1. SiMe3(OH) adsorbed on α-cristobalite SiO2(101) with 2.4 OSiMe3 and 2.4 OH per nm², molecular adsorption, coverage 0.61 nm⁻²: r2SCAN+rVV10 (remark: distant slab atoms move, so it may depend on the cell's size; one of several forms of this termination) min. d(H···O), H-bond with surface O-H as the donor 1.79 Å, largest change in Si–O bond distance upon adsorption 0.013 Å, largest change in O–H bond distance upon adsorption 0.011 Å